Simulation summary

| compound | case | theory | remark | stable charge state for EF from EV to EC in Si0.75Ge0.25 [e] |
|---|---|---|---|---|
| SiO2 on Si0.75Ge0.25(110) with the in-plane lattice parameter of the Si0.75Ge0.25 fixed to that of Si | Si dangling bond (backed by three Si, a centre of the Pb family) with added H near the interface, distance from interface 2 into the Si0.75Ge0.25: 0.8 Å | HSE | one site in one model; shallow levels aren't counted; a lower structure may be missing | 0.00 |
| Si dangling bond (backed by two Ge and one O) with added H near the interface of HfO2/SiO2 on Si0.75Ge0.25(001) strained to Si | 0.4 Å inside Si0.75Ge0.25 from its lower (001) interface with SiO2 (interface 4) | HISS | one site in one model; shallow levels aren't counted; a lower structure may be missing | 0.00 |